hybrid DFT (HSE06) run on Hf2WIrO8 in Cmmm, neutral W-on-Hf antisite, 24-atom cell finished: calculated widest gap near the Fermi level = 0.767 eV, calculated gap between filled and empty levels = 0.767 eV, net spin moment of the cell = 2 μB, largest spin moment on one atom = 1.013 μB
hybrid DFT (HSE06) run on Cu2AgPS4 in I-42m finished: calculated widest gap near the Fermi level = 2.540 eV, calculated gap between filled and empty levels = 2.540 eV
B3LYP run on rocksaline MoMgN2, Mn substituting for Mg (Mn_Mg), dopant: Mn, 25% finished: calculated widest gap near the Fermi level = 1.622 eV, calculated gap between filled and empty levels = 1.622 eV, net spin moment of the cell = 5 μB, largest spin moment on one atom = 4.315 μB
DFT (PBEsol) run on Sr2Sc2O5 in C2/m, neutral O vacancy (3-fold site), 36-atom cell finished: calculated widest gap near the Fermi level = 2.239 eV, calculated gap between filled and empty levels = 1.013 eV